| crystal | symmetry | system | theory | remark | ⁷³Ge Fermi contact hyperfine interaction [MHz] | uniaxial part (A∥ − A_iso)/2 of the Ge-73 hyperfine tensor [MHz] |
|---|---|---|---|---|---|---|
| α-quartz germanium dioxide | P3₁21 | Hᵢ-Hᵢ, charge +1, spin 1/2, about C1 symmetry, nucleus: Ge with 4 O at 1.73 to 1.74 Å, 3.3 Å from the atom with the most spin | hybrid DFT (HSE06) | this charge is never the stable one; the isotropic part lacks core polarization | -30.5 | -1.20 |
| alpha-germanium | - | Sb_Ge-V_Ge, at the measured lattice, charge -2, spin 1/2, about Cs symmetry, nucleus: Ge with 4 Ge at 2.46 to 2.53 Å, 2.53 Å from the atom with the most spin, mean of 2 alike | PBEsol on HSE06 geometries | probably depends on the cell's size; the isotropic part lacks core polarization | -16.4 | -2.47 |
| wurtzite aluminum nitride | - | Ge_Al-Ge_Al, charge -1, spin 1/2, about Cs symmetry, nucleus: Ge with 3 N at 2.02 to 2.04 Å, part of the defect, 2.81 Å from the atom with the most spin | hybrid DFT (HSE06) | this charge is never the stable one; the isotropic part lacks core polarization | -97.8 | -4.50 |
| zinc blende Si₀.₅Ge₀.₅ | F4̄3m | Ag_Si, an ordered alloy, charge 0, spin 1/2, about Cs symmetry, nucleus: Ge with 3 Si at 2.35 to 2.40 Å and 1 Ag at 2.51 Å, 4.02 Å from the atom with the most spin | PBEsol on HSE06 geometries | not the lowest state that a search found; not HSE06's ground state; may be spin-contaminated; sensitive to the k-mesh; rough, as it's sensitive to the k-mesh; the isotropic part lacks core polarization | 15.7 | 4.09 |